DFT results

According to r2SCAN, Cu2PuO2(PO4)2 (C2/m, #12) has a shear modulus of 34.2 GPa, a Young's modulus of 89.5 GPa, a Poisson ratio of 0.31, a density of 5.02 g/cm³, a hydrostatic bulk modulus of 62.5 GPa and a universal anisotropy index of 3.3.
At the r2SCAN level, Ca8Mg2Ir (C2/m, #12) shows a shear modulus of 10.4 GPa, a Young's modulus of 27.4 GPa, a Poisson ratio of 0.31, a density of 2.52 g/cm³, a hydrostatic bulk modulus of 24.1 GPa and a universal anisotropy index of 0.88.
According to r2SCAN, Sc4Pt3Al16 (P4/mmm, #123) has a shear modulus of 58.4 GPa, a Young's modulus of 149 GPa, a Poisson ratio of 0.27, a density of 4.99 g/cm³, a hydrostatic bulk modulus of 109 GPa and a universal anisotropy index of 0.47.
According to r2SCAN+rVV10, La8Bi4AsTe3 (R-3m) has a shear modulus of 32.1 GPa, a Young's modulus of 81.4 GPa, a Poisson ratio of 0.27, a density of 7.24 g/cm³, a hydrostatic bulk modulus of 58.1 GPa and a universal anisotropy index of 2.0.